First-principles data

When plutonium oxide (PuO) (space group R-3m, No. 166) (ε = +2.4% along [1-100], all other strain components zero) is calculated with DFT-PBEsol, the net spin moment is 0.00 μB per atom. We ran HISS on the Sr-Pt-Zn-Ga compound Sr2PtZn3Ga4 (space group P-4m2, No. 115) and found that its calculated VBM–CBM gap is 0.00 eV. We ran TASK on the Sr-Rh-Pt compound Sr2Rh3Pt (space group R-3m, No. 166) (pressure: 2.5 GPa) and found that its D(E) averaged from about 0.2 eV below to about 0.2 eV above EF is 0.752 states/eV per atom. We ran DFT-r2SCAN on the Nb-In-Sn compound Nb2InSn3 (space group Fdd2, No. 43) and found that its mass density is 7.933 g/cm^3, its ⟨dNN⟩ is 2.885 angstrom, its unit-cell parameter a is 5.706 angstrom, its cell parameter along the b axis is 19.53 angstrom, its lattice parameter c is 9.871 angstrom and its In-site bond length averaged over the 15 nearest neighbours is 3.409 angstrom. We ran DFT-PBEsol on In4Si3GeO14 (space group R-3m, No. 166) and found that its average volume per atom is 9.9 Å3/atom. We ran HISS on strontium lanthanum vanadium oxide (SrLaVO4) (space group Cmcm, No. 63) (remark: doubtful: it includes the strain energy of another functional's geometry) and found that its energy relative to the I4mm ordering is 8.400 meV/atom. When strontium aluminum oxide (SrAl2O4) (space group P21, No. 4) ((100)-plane biaxial strain: -1%) is calculated with DFT-PBEsol, the strain energy per atom is 1.195 meV/atom and the average in-plane stress (σxx + σyy)/2 (tensile > 0) is -1.223 GPa. We ran revTPSS on Cd7Se3Te4 (space group R3m, No. 160) (remark: doubtful: it includes the strain energy of another functional's geometry) and found that its formation energy is -0.42 eV/atom. When the Ti-Ta-Mo compound TiTa2Mo5 (space group I4/mmm, No. 139) ([110] axis strained uniaxially by +1.6%) is calculated with DFT-r2SCAN, the average volume per atom is 16.3 Å3/atom. When TaPt3 (space group Pm-3m) is calculated with optB88-vdW, the D(E) averaged from about 0.2 eV below to about 0.2 eV above EF is 1.326 states/eV per atom and the average Fermi velocity is 2.481 10⁵ m/s. We ran DFT-HSE06 on Mn5B2 (space group C2/c) (+1% uniaxial strain along [010]) and found that its calculated VBM–CBM gap is 0.00 eV. We ran M08-HX on strontium niobium nitride (Sr2NbN3) (space group C2/c, No. 15) ((001)-plane biaxial strain: -1%) and found that its calculated smallest valence-to-conduction band gap at the same k-point is 5.737 eV. We ran DFT-HSE06 on Cd3Zn3Se5Te (space group P3m1, No. 156) and found that its optical absorption threshold at 10 per micron is 3.330 eV, its reflectivity at 589 nm is 21.53 %, its refractive index at 589 nm is 2.724, its extinction coefficient k at 589 nm is 0.129, its refractive index at 193 nm is 2.232 and its extinction coefficient k at 193 nm is 1.728. We ran r²SCAN+D3(BJ) on Ta2MoS2Se4 (space group P3m1, No. 156) and found that its formation energy is -0.91 eV/atom. We ran DFT-r2SCAN on the Mn-Ni-Co compound MnNi3Co (space group I4mm, No. 107) and found that its D(E) averaged from about 0.2 eV below to about 0.2 eV above EF is 0.642 states/eV per atom, its spin polarization around the Fermi energy is -55.50 % and its maximum spin magnetic moment on a single atom is 3.730 Bohr magnetons. We ran vdW-DF2 on iridium indium bismuth oxide (IrIn2BiO8) (space group Cmmm, No. 65) ((001)-plane biaxial strain: +0.8%) and found that its calculated VBM–CBM gap is 0.00 eV.